Simulation summary

ordered Mg0.75Zn0.25Au (space group P4/mmm), (110)-oriented surface, 6.9 Å film | PET-OMAD-S (machine-learned potential) | surface energy 0.85 J/m2
Ti5Te (space group Cmmm), (100)-oriented surface, 4.0 Å film | r2SCAN+SOC | surface energy 1.52 J/m2
ordered SnS0.2Se0.8 (space group I4/mmm), (100)-oriented surface, 8.4 Å film | DFT-r2SCAN | surface energy 0.12 J/m2
Mo3Ru2Ni (space group P-6m2), (11-20)-oriented surface, 6.8 Å film | DFT-PBEsol | surface energy 2.91 J/m2
Zn2SnAs3 (space group Cc), (010)-oriented surface, 12.2 Å film | DFT-PBEsol | surface energy 0.70 J/m2
SrCa2Al (space group P4/mmm), (110)-oriented surface, 10.7 Å film | DFT-r2SCAN | surface energy 0.50 J/m2
Ti3Mo2 (space group R-3m), (0001)-oriented surface, 9.1 Å film | HSE12s (remark: doubtful: it includes the strain energy of another functional's geometry) | surface energy 2.65 J/m2
Pt5Cu2Ga (space group Pbam), (100)-oriented surface, 13.4 Å film | r2SCAN+SOC (remark: doubtful: it includes the strain energy of another functional's geometry) | surface energy 1.94 J/m2
9R lithium metal (space group R-3m), (0001)-oriented surface, 14.9 Å film | DFT-HSE06 (remark: doubtful: it includes the strain energy of another functional's geometry) | surface energy 0.49 J/m2
CaLa2Zn (space group P4mm), (110)-oriented surface, 10.3 Å film | r2SCAN+SOC | surface energy 0.69 J/m2
MgGaAs (space group C2), (001)-oriented surface, 7.5 Å film | DFT-PBEsol | surface energy 0.35 J/m2
RuFeSi (space group Cmcm), (100)-oriented surface, 5.7 Å film | DFT-PBEsol | surface energy 2.72 J/m2
Na3CrO4 (space group I-42m), (100) surface, 7.5 Å film | DFT-HSE06 (remark: doubtful: it includes the strain energy of another functional's geometry) | surface energy 0.75 J/m2
Sc2MoSi2 (space group P4/mbm), (100)-oriented surface, 13.3 Å film | DFT-r2SCAN | surface energy 2.34 J/m2
ordered Mg0.5Zn2.5Hf2 (space group P4/mmm), (110)-oriented surface, 4.6 Å film | optPBE-vdW (remark: doubtful: it includes the strain energy of another functional's geometry) | surface energy 1.54 J/m2
ordered GaP0.4Sb0.6 (space group Imm2), (100)-oriented surface, 4.1 Å film | PBEsol+D3(BJ) (remark: doubtful: it includes the strain energy of another functional's geometry) | surface energy 0.77 J/m2
Ag2PO4 (space group Fddd), (001) surface, 14.8 Å film | SOGGA (remark: doubtful: it includes the strain energy of another functional's geometry) | surface energy 0.77 J/m2
CuAl2Se4 (space group I-42m), (101)-oriented surface, 9.5 Å film | DFT-PBEsol | surface energy 0.62 J/m2
Lu2Te3 (lutetium(III) telluride) (space group R-3), (11-20)-oriented surface, 14.6 Å film | HISS (remark: doubtful: it includes the strain energy of another functional's geometry) | surface energy 0.57 J/m2
Ag2HgSnS3Te (space group Cm), (010) surface, 4.1 Å film | HISS (remark: doubtful: it includes the strain energy of another functional's geometry) | surface energy 0.37 J/m2
SrCaAuAl (space group Amm2), (110)-oriented surface, 9.4 Å film | DFT-HSE06 (remark: doubtful: it includes the strain energy of another functional's geometry) | surface energy 0.62 J/m2
RuPtNi2 (space group P4/mmm), (110)-oriented surface, 5.6 Å film | DFT-PBEsol | surface energy 2.73 J/m2
MgCd3SSe3 (space group Cm), (010)-oriented surface, 4.2 Å film | PET-MAD-S 1.6 (machine-learned potential) | surface energy 0.35 J/m2
Zr2NiS4 (space group Cm), (010)-oriented surface, 5.5 Å film | SevenNet-l3i5 (machine-learned potential) | surface energy 0.83 J/m2
ZrAuGe2 (space group P4/nmm), (100)-oriented surface, 13.6 Å film | DFT-PBEsol | surface energy 1.51 J/m2
CaPdAgSi2 (space group I-4m2), (100)-oriented surface, 6.3 Å film | DFT-PBEsol | surface energy 1.25 J/m2
W4Mo3 (space group C2/m), (001) surface, 15.6 Å film | DFT-r2SCAN | surface energy 4.02 J/m2
AcCuF6 (space group R-3m), (11-20) surface, 10.7 Å film | DFT-PBEsol | surface energy 0.34 J/m2
Co4PdNi3 (space group C2/m), (010) surface, 3.8 Å film | PET-OMat-S (machine-learned potential) | surface energy 2.22 J/m2
Sr2Sc2O5 (space group C2/m), (110) surface, 7.7 Å film | DFT-PBEsol | surface energy 1.06 J/m2
LaPdBi2 (space group P4/nmm), (100)-oriented surface, 9.3 Å film | DFT-PBEsol | surface energy 0.81 J/m2
Na3TaS4 (sodium tetrathiotantalate) (space group I-42m), (100)-oriented surface, 9.2 Å film | DFT-HSE06 | surface energy 0.39 J/m2